Calculated properties

Crystal & Symmetry & System & Functional & Remark & Result \\
\hline
otherwise clean Si(001)-2×1 & - & band of the Si-Cl stretch of Cl bonded to Si (one mode per cell) at the reacting site before the step Cl* + H* → HCl(g) (at neighbouring atoms of two dimers in one row (Si-Cl and Ge-H)), 2.4 nm² cell & PBEsol & not checked against measurements & integrated IR absorption intensity per cell, polarised along the surface normal 24 km/mol \\
Fe & Im-3m & cleavage fracture on a (100) plane decorated with As_Fe substitutional defects, 3.22 As per nm² or 1 per 4 primitive cells of the plane, neutral cell, cut between atomic planes 1.39 Å apart & PBEsol & - & largest site magnetic moment with the two halves pulled rigidly apart by 0.25 Å 2.46 μ_B; largest site magnetic moment with the two halves pulled rigidly apart by 0.45 Å 2.56 μ_B; largest site magnetic moment with the two halves pulled rigidly apart by 0.59 Å 2.60 μ_B; largest site magnetic moment with the two halves pulled rigidly apart by 0.65 Å 2.61 μ_B; largest site magnetic moment with the two halves pulled rigidly apart by 0.9 Å 2.65 μ_B; largest site magnetic moment with the two halves pulled rigidly apart by 1.4 Å 2.79 μ_B \\
gaseous Hf(CH3O)2I2 & - & - & ωB97X-D3(BJ) & - & permanent electric dipole moment (μ) 4.18 D \\
3-atom Fe nucleus on a Ti(0001) substrate & - & lowest form found, unreacted with the surface & RPBE & the same calculation in r2SCAN+rVV10 missed its lab check; rests on an intact structure that is metastable against reacting with the surface; the slab's magnetism may be an artefact; its magnetic state differs between methods & island binding energy per atom with respect to well-separated adatoms (> 0 if bound) 0.14 eV; detachment energy of one atom to an isolated adatom 0.29 eV; E_form per atom (vs. bulk metal) 0.28 eV; E_b/n relative to isolated gas-phase atoms (positive = bound) 3.99 eV \\
otherwise clean InAs(110) & - & reaction Ga(CH3)2* → GaCH3* + CH3* (decomposition of an adsorbed fragment; the group's CH3 moves to a surface In atom that is bonded to its site, and its Ga atom bonds to a surface As atom that is two bonds from its site) at two bonded surface atoms (In-CH3 and As-Ga(CH3)2), 1.57 nm² cell & rev-vdW-DF2//r2SCAN+rVV10 & r2SCAN+rVV10 missed its lab check on barriers & E_a 0.97 eV; reverse barrier 0.46 eV \\
Nb_5 on clean TaC(100) & - & lowest form found, unreacted with the surface & RPBE & the same calculation in r2SCAN+rVV10 missed its lab check & island binding energy per atom with respect to well-separated adatoms (> 0 if bound) 1.45 eV; detachment energy of one atom to an isolated adatom 1.19 eV; E_form per atom (vs. bulk metal) 0.98 eV; E_b/n relative to isolated gas-phase atoms (positive = bound) 5.41 eV; energy cost of dividing into two surface-bound clusters with 3 and 2 atoms 2.06 eV \\
reaction of H3PO4 with Ge(OH)3–OSiH3 (model compound for oxidized SiGe) that cleaves the Ge–O linkage in aqueous solution & - & 2 further explicit waters, etchant at 1 mol/L, a second alternative to the lowest path found, associative path & LC-ωPBE-D3(BJ)/SMD//B3LYP-D4 & this method missed its lab check & Gibbs free energy barrier at 25 °C (largest rise from the reactants or any preceding minimum) 47.4 kJ mol⁻¹ \\
monoclinic Ga2O3 & - & Hf_Ga–Be_Ga center, charge 0, on the Ga site with 6 O at 1.94 to 2.08 Å and the Ga site with 4 O at 1.84 to 1.87 Å & r²SCAN & - & q_Bader(Ga) averaged over 2 atoms 4.2 Å from the defect center 2.00 e \\
bare W(110) & - & C atom (bonded to H, 2 C and Ru, and to W of the surface) of intact adsorbed (2,4-dimethylpentadienyl)(ethylcyclopentadienyl)ruthenium, coverage 0.88 per nm² & PBEsol ΔSCF on r2SCAN+rVV10 geometries & not checked against measurements; partly dissociated, with a bond stretched by over 18% & core-level C 1s binding-energy shift (relative to C bonded to H, 2 C and Ru in gaseous Ru(EtCp)(dmpd), 1.43, 1.43 and 2.19 Å from its heavy neighbours, after adding the adsorbate-free surface's work function) -0.12 eV \\
reaction of InF3 with H2O2 to form In(OOH)F2 and HF in the gas phase & - & - & collision-limit rate theory on CCSD(T)//ωB97X-D3(BJ) & the same calculation in ωB97M-V missed its lab check on rates; no saddle was found, and the real rate may be far lower & log10 k_∞ at 100 °C (upper limit, k_∞ in cm³ molecule⁻¹ s⁻¹) -11.2; log10 k_∞ at 200 °C (upper limit, k_∞ in cm³ molecule⁻¹ s⁻¹) -10.8; log10 k_∞ at 300 °C (upper limit, k_∞ in cm³ molecule⁻¹ s⁻¹) -10.6; log10 k_∞ at 400 °C (upper limit, k_∞ in cm³ molecule⁻¹ s⁻¹) -10.4 \\
zinc-blende InP & F-43m & Cu on In's site, with the pure elements as reservoirs & r2SCAN+rVV10 with HSE06 band edges & not checked against measurements & formation energy with the Fermi level at midgap 1.97 eV; q minimizing the formation energy E_f(q) at E_F = E_g/2 above the VBM -1 e \\
silicon oxycarbide (amorphous, 9 at% C, 0 at% H, model formula Si42C10O64) & - & reaction Si-C + HBr → Si-Br + H-C of one molecule with one Si-C bond, at one 1.89 Å bond picked as typical, with the attacked Si bonded to 2 O and 2 C, and the leaving C to 4 Si at angles of 82°, 112° and 120° to the bond & transition-state theory on r2SCAN+rVV10 & not checked against measurements; the glass is a bond-switching model; no tunnelling or back reaction & log10 of the frequency factor in s⁻¹ at 25 °C, zero-point term included 12.6; log₁₀ of the elementary-step rate constant in s⁻¹ once the molecule has reached the bond, at 400 °C -13.2; log10 of the reaction rate per bond in s⁻¹ at 400 °C, in equilibrium with the gas at 1 bar -16.7; log10 of the frequency factor in s⁻¹ at 400 °C, zero-point term included 12.0; log₁₀ of the elementary-step rate constant in s⁻¹ once the molecule has reached the bond, at 900 °C -2.6; log10 of the reaction rate per bond in s⁻¹ at 900 °C, in equilibrium with the gas at 1 bar -7.1 \\